We ran r2SCAN on C on O's site next to C on O's site in bixbyite In2O3 (space group Ia-3) (charge +4, C1 symmetry, atom: the defect's C nearest to O, with 2 O and 1 C as neighbours) (remark: further local modes may be missing) and found that its Einstein frequency along the stiffest axis (all other atoms fixed) is 1183 cm⁻¹, its single-atom vibrational frequency along the axis of intermediate stiffness with all other atoms frozen is 1026 cm⁻¹ and its Einstein-oscillator wavenumber ν̃_E for one atom vibrating along its axis of smallest force constant in an otherwise rigid lattice is 694 cm⁻¹.

We ran r2SCAN on C on Si's site next to interstitial O in α-quartz SiO2 (space group P3221) (charge +1, C1 symmetry, atom: the defect's O, with 1 O as neighbours) and found that its Einstein frequency along the stiffest axis (all other atoms fixed) is 836 cm⁻¹, its single-atom vibrational frequency along the axis of intermediate stiffness with all other atoms frozen is 227 cm⁻¹ and its Einstein-oscillator wavenumber ν̃_E for one atom vibrating along its axis of smallest force constant in an otherwise rigid lattice is 152 cm⁻¹.

When Al on Si's site next to Al on Si's site in Si2N2O (space group Cmc21) (charge -1, C1 symmetry, atom: the defect's Al, with 1 O and 3 N as neighbours) is calculated with HSE06 at r²SCAN's lattice, the Einstein frequency along the stiffest axis (all other atoms fixed) is 596 cm⁻¹.

When the O<sub>i</sub>–C<sub>Al</sub> complex in alpha-Al<sub>2</sub>O<sub>3</sub> (charge -3, C1 symmetry, atom: the defect's O, with 1 C and 2 Al as neighbours) is calculated with r2SCAN, the Einstein frequency along the stiffest axis (all other atoms fixed) is 1125 cm⁻¹, the single-atom vibrational frequency along the axis of intermediate stiffness with all other atoms frozen is 673 cm⁻¹ and the Einstein-oscillator wavenumber ν̃_E for one atom vibrating along its axis of smallest force constant in an otherwise rigid lattice is 464 cm⁻¹.